DFT results

At the HSE level, a (100) slab of SrO3 [Aea2] (11.7 Å thick) shows a mean distance to the nearest neighbour of 1.694 Å, a distance between the film's outermost nuclei of 10.38 Å and a shortest distance between two atoms of 1.419 Å.

At the r²SCAN level, a (110) slab of ScZrNi2 [Fm-3m] (4.5 Å thick) shows a mean distance to the nearest neighbour of 2.505 Å, a distance between the film's outermost nuclei of 2.580 Å and a shortest distance between two atoms of 2.501 Å.

At the r²SCAN level, a (001) slab of HfNb2Mo8 [C2/m] (20.6 Å thick) shows a mean distance to the nearest neighbour of 2.685 Å, a distance between the film's outermost nuclei of 19.68 Å and a shortest distance between two atoms of 2.481 Å.

At the HSE level, the (110) surface of rock-salt SrS [Fm-3m] (4.2 Å film) shows a mean distance to the nearest neighbour of 2.799 Å, a distance between the film's outermost nuclei of 2.003 Å and a shortest distance between two atoms of 2.799 Å.

At the r²SCAN level, a (110) slab of SrY4In5 [P4/mmm] (8.0 Å thick) shows a mean distance to the nearest neighbour of 3.245 Å, a distance between the film's outermost nuclei of 6.112 Å and a shortest distance between two atoms of 3.173 Å.

At the GGA-PBEsol level, a (10-11) slab of Cr2Rh2C [R-3m] (7.0 Å thick) shows a mean distance to the nearest neighbour of 2.170 Å, a distance between the film's outermost nuclei of 6.026 Å and a shortest distance between two atoms of 1.911 Å.

According to r²SCAN, a (010) slab of Pt3Cu7 [C2/m] (7.5 Å thick) has a mean distance to the nearest neighbour of 2.549 Å, a distance between the film's outermost nuclei of 5.567 Å and a shortest distance between two atoms of 2.535 Å.

According to r²SCAN, a (10-10) slab of V4Au2CN [P-3m1] (12.6 Å thick) has a mean distance to the nearest neighbour of 2.159 Å, a distance between the film's outermost nuclei of 11.77 Å and a shortest distance between two atoms of 1.879 Å.

According to GGA-PBEsol, a (001) slab of CrIrCo2 [Cmcm] (6.0 Å thick) (remark: doubtful) has a mean distance to the nearest neighbour of 2.443 Å, a distance between the film's outermost nuclei of 4.007 Å and a shortest distance between two atoms of 2.428 Å.

According to r²SCAN, the (100) surface of LaPd7As2 [I4/mmm] (8.3 Å film) has a mean distance to the nearest neighbour of 2.565 Å, a distance between the film's outermost nuclei of 6.725 Å and a shortest distance between two atoms of 2.452 Å.

At the r²SCAN level, a (001) slab of Co3Si [Cmcm] (7.3 Å thick) shows a mean distance to the nearest neighbour of 2.365 Å, a distance between the film's outermost nuclei of 5.703 Å and a shortest distance between two atoms of 2.340 Å.

At the r²SCAN level, a (11-20) slab of AgAuPdSn [P3m1] (4.6 Å thick) shows a mean distance to the nearest neighbour of 2.698 Å, a distance between the film's outermost nuclei of 3.636 Å and a shortest distance between two atoms of 2.627 Å.

At the r²SCAN level, a (11-20) slab of MgCd3ZnTe5 [R3m] (6.8 Å thick) shows a mean distance to the nearest neighbour of 2.727 Å, a distance between the film's outermost nuclei of 5.051 Å and a shortest distance between two atoms of 2.586 Å.

According to GGA-PBEsol, the (101) surface of BaMn2Ge2 [I4/mmm] (11.5 Å film) has a mean distance to the nearest neighbour of 2.555 Å, a distance between the film's outermost nuclei of 10.35 Å and a shortest distance between two atoms of 2.323 Å.

At the GGA-PBEsol level, a (101)-oriented slab of Ti3RuZn2 (approx. thickness: 9 Å, orientation: {310} (parent cubic basis), substitution: Hf for outermost Ti) shows a mean distance to the nearest neighbour of 2.624 Å, a height between the outermost atoms of 7.957 Å and a distance from a replaced site to the nearest atom of the rest of the film of 2.572 Å.

At the HSE level, a (100) slab of Cd6SSe4Te [C2] (6.5 Å thick) shows a mean distance to the nearest neighbour of 2.588 Å, a distance between the film's outermost nuclei of 4.646 Å and a shortest distance between two atoms of 2.520 Å.

According to HSE, a (100) slab of Y2Te3 [Fddd] (8.6 Å thick) has a mean distance to the nearest neighbour of 2.922 Å, a distance between the film's outermost nuclei of 7.488 Å and a shortest distance between two atoms of 2.834 Å.

According to r²SCAN, the (10-10) surface of LaY2ScIn4 [R-3m] (7.6 Å film) has a mean distance to the nearest neighbour of 3.138 Å, a distance between the film's outermost nuclei of 6.540 Å and a shortest distance between two atoms of 2.998 Å.

At the r²SCAN level, the (110) surface of MgPtPdAl [F-43m] (13.1 Å film) shows a mean distance to the nearest neighbour of 2.621 Å, a distance between the film's outermost nuclei of 11.42 Å and a shortest distance between two atoms of 2.545 Å.

At the r2SCAN+rVV10 level, a 2D sheet of Pb2ZnO2Cl2 [C2/m] (number of layers: 1) shows a mean distance to the nearest neighbour of 2.232 Å, a height between the outermost atoms of 3.614 Å, a lattice constant a of 3.754 Å and a lattice constant b of 11.44 Å.

According to r²SCAN, a (001) slab of Ti2Nb3N5 [C2/m] (19.4 Å thick) has a mean distance to the nearest neighbour of 2.085 Å, a distance between the film's outermost nuclei of 18.54 Å and a shortest distance between two atoms of 1.908 Å.

At the HSE06+D3 level, a 2D sheet of Cu2SnCl6 [R3] (2 monolayers) shows a mean distance to the nearest neighbour of 2.276 Å, a height between the outermost atoms of 9.056 Å and a mean spacing of the layers of 6.131 Å.

According to HSE, a (11-20) slab of Ba2Zn2O2SeTe [P3m1] (10.5 Å thick) has a mean distance to the nearest neighbour of 2.179 Å, a distance between the film's outermost nuclei of 9.147 Å and a shortest distance between two atoms of 1.837 Å.

At the r²SCAN level, AgAl [P63/m] (remark: doubtful: the k-mesh, or the interpolation on it, may be too coarse) shows a mean distance to the nearest neighbour of 2.651 Å and a shortest distance between two atoms of 2.651 Å.